Cs₃H₂PO₃(HPO₃) (Cm, monoclinic) by r2SCAN meta-GGA => energy of formation -1.88 eV/atom
LaNi₄Be (P6/mmm, hexagonal) by r2SCAN meta-GGA => density 7.90 g/cm³, energy above competing phases 32 meV/atom, cohesive energy 4.69 eV/atom, states at Fermi level 0.52 per eV per atom